| Compound | Symmetry | Theory | Result |
|---|---|---|---|
| LiNa₂Sb | No. 194 | r2SCAN+rVV10 | Li–Sb nearest-neighbor distance 2.86 Å; minimum Na–Na interatomic distance 3.13 Å |
| AgGeSr₂ | No. 225 | r²SCAN | Sr–Ag nearest-neighbor distance 3.33 Å; Sr–Ge nearest-neighbor distance 3.33 Å |